First-principles data

| crystal | symmetry | system | theory | remark | result |
|---|---|---|---|---|---|
| ordered In0.125Ga0.875As0.375Sb0.625 | Pm | S(Sb) (site 5 of 5), site fraction 1/10 | r2SCAN+D3(BJ) | - | theoretical energy gap between occupied and unoccupied states 0.000 eV |
| InSiTe3 | P-31m | Bi(Si), site fraction 1/6 | optB86b-vdW | - | theoretical energy gap between occupied and unoccupied states 0.000 eV |
| B2PSb | R3m | F(i)×, 32-atom host supercell | LDA | doubtful: the moment doesn't fit the electron count, so bands are partly filled on this k-mesh | theoretical energy gap between occupied and unoccupied states 0.000 eV |
| Ga6NP3As2 | Pm | Ga(P)× (site 3 of 3), 24-atom host supercell | r2SCAN+D3(BJ) | - | theoretical energy gap between occupied and unoccupied states 0.000 eV |
| yttrium tungsten nitride (YWN3) | Cmcm | W(i)×, 30-atom host supercell | B3PW91 | - | theoretical energy gap between occupied and unoccupied states 1.400 eV |
| ordered Rb0.5K0.5FeSe2 | C2 | Sb(Se) (5-fold site), site fraction 1/16 | HSE06 | - | theoretical energy gap between occupied and unoccupied states 0.942 eV; M_tot per cell 1 μ_B; maximum spin magnetic moment on a single atom 3.735 μ_B |
| ordered Mg0.5Zn0.5O | P-421m | Va(Zn)× (site 1 of 2), 32-atom host supercell | DD-RSH-CAM | - | theoretical energy gap between occupied and unoccupied states 2.750 eV; M_tot per cell 2 μ_B; maximum spin magnetic moment on a single atom 0.488 μ_B |
| HfSn3SSe7 | P3m1 | Sb(Se) (site 4 of 7), site fraction 1/21 | r2SCAN+D3(BJ) | doubtful: the moment doesn't fit the electron count, so bands are partly filled on this k-mesh | theoretical energy gap between occupied and unoccupied states 0.000 eV |
| beryllium iron silicide (Be4FeSi) | F-43m | Re(Fe), dopant: Re, 25% | GGA-PBEsol | - | theoretical energy gap between occupied and unoccupied states 0.000 eV |
| GaGeSe | R-3m | - | vdW-DF3-opt1 | - | theoretical energy gap between occupied and unoccupied states 0.178 eV |
| HfSnS2Se2 | C2 | Cl(S) (3-fold site), site fraction 1/8 | r²SCAN | - | theoretical energy gap between occupied and unoccupied states 0.000 eV; theoretical max. energy gap near E_F 0.211 eV |
| actinium cadmium bismuth oxide (AcCd2BiO6) | R3 | - | RS-DDH | - | theoretical energy gap between occupied and unoccupied states 2.584 eV |
| orthorhombic perovskite barium titanate | - | Ni(Ti), site fraction 1/8 | r2SCAN0 | - | theoretical energy gap between occupied and unoccupied states 2.961 eV |
| chalcopyrite copper aluminum disulfide | I-42d | Zr(Al), site fraction 1/10 | DD-r2SCANH | - | theoretical energy gap between occupied and unoccupied states 1.962 eV; M_tot per cell 1 μ_B; maximum spin magnetic moment on a single atom 0.572 μ_B |
| ordered Sn0.3125Ge0.6875 | P-4m2 | - | HSE06 | - | theoretical energy gap between occupied and unoccupied states 0.000 eV |
| indium aluminum antimonide (In5Al2Sb7) | Cm | Cd(In) (site 1 of 5), site fraction 1/15 | GGA-PBEsol | - | theoretical energy gap between occupied and unoccupied states 0.000 eV |
| Bi2O2Se (bismuth oxyselenide) | I4/mmm | Re(Bi), site fraction 1/18 | r2SCANh | - | theoretical energy gap between occupied and unoccupied states 0.661 eV; M_tot per cell 2 μ_B |
| ordered Ta0.25Nb0.75P | Cm | Ti(Nb) (site 3 of 3), dopant: Ti, 16.7% | LDA | - | theoretical energy gap between occupied and unoccupied states 0.000 eV |
| YScN2 | P2/m | O substituting for N (site 2 of 4), 1 in 12 | N12 | - | theoretical energy gap between occupied and unoccupied states 0.000 eV |
| MgAl2O4 | Cmcm | Ni substituting for Al, 1 in 20 | LDA | - | theoretical energy gap between occupied and unoccupied states 0.607 eV |
| calcium iron gallium oxide (CaFeGaO4) | Cmcm | Va(O)× (4-fold site), 28-atom host supercell | DSH | - | theoretical energy gap between occupied and unoccupied states 2.446 eV; M_tot per cell 2 μ_B; maximum spin magnetic moment on a single atom 4.269 μ_B |
| barium tantalum oxide (BaTa6O16) | Amm2 | Ru(Ta) (site 4 of 4), dopant: Ru, 16.7% | HSE06 | doubtful: the moment doesn't fit the electron count, so bands are partly filled on this k-mesh | theoretical energy gap between occupied and unoccupied states 0.000 eV; M_tot per cell 1.667 μ_B; maximum spin magnetic moment on a single atom 0.912 μ_B |
| Mn-Co-Al compound Mn2CoAl | F-43m | Sb(Al), site fraction 1/8 | MS0 | - | theoretical energy gap between occupied and unoccupied states 0.000 eV |
| Mo2STe3 | P-6m2 | - | HSEsol | - | theoretical energy gap between occupied and unoccupied states 0.000 eV |